| Crystal | Symmetry | Case | Functional | Remark | Result | expt. |
|---|---|---|---|---|---|---|
| Sc2Sb2SeTe5 | Cm | (010) surface, 4.0 Å film | DFT-PBEsol | - | VBM depth below vacuum 5.0 eV | - |
| NbWS2Se2 | Cm | Sb substituting for S (next to 2 Nb and 1 W), 1 in 12 | r2SCAN+D3(BJ) | doubtful: it includes the strain energy of another functional's geometry | substitutional energy 2.7 eV | - |
| titanium molybdenum nitride (Ti4MoN5) | C2/m | carbon replacing nitrogen (next to 2 Mo and 4 Ti), 1 of 15 replaced | DFT (LDA) | - | density of states N(E) averaged over approximately EF ± 0.4 eV 0.398 states/eV per atom | - |
| BiPTa2O4S4 | Cm | two-dimensional structure, 2-layer | DFT-PBE | - | directionally averaged hole effective mass (harmonic mean) 3.220 m₀ | - |
| Ga10AlSbP12 | P1 | - | DFT-PBEsol | - | volume per atom 21 Å³/atom | - |
| MgZnHf4N6I2 | I4/mmm | - | DFT-PBEsol | - | volume per atom 15 Å³/atom | - |
| CoNiSi4 | R-3m | (11-20) surface, 3.8 Å film | PET-OMat-S (machine-learned potential) | - | E_surf 1.4 J m-2 | - |
| TlTiAsSe5 | P-1 | - | DFT-PBE | - | calculated band gap 0.8 eV | - |
| tantalum vanadium phosphide (TaVP2) | Imm2 | - | PET-OMat-S (machine-learned potential) | - | lowest optical phonon frequency at Γ (imaginary shown as negative) 174.0 cm^-1 | - |
| lonsdaleite (C) | - | (0001) face, slab thickness 10.4 Å, H-passivated | PBE+D3(BJ) | - | calculated smallest valence-to-conduction band gap at the same k-point 2.426 eV | bulk C (diamond, Fd-3m): smallest direct gap 7.4 eV (298 K) |
| ordered MoSe0.5Te1.5 | P3m1 | neutral vacancy on the tellurium sublattice (site 2 of 3), 24-site supercell | r2SCAN+rVV10 | - | calculated HOMO-LUMO gap 0.000 eV | - |
| Na2H6SnO6 | R-3 | - | PET-OMat-S+D3(BJ) (machine-learned potential) | - | volume per atom 9 Å³/atom | - |